DFT results

* MgCa₃F₈ (Pm-3m): DFT (PBEsol) (remark: doubtful: the cell and its end members may not have kept one structure) mixing enthalpy with respect to Fm-3m CaF₂ and Fm-3m MgF₂ 28.39 meV atom⁻¹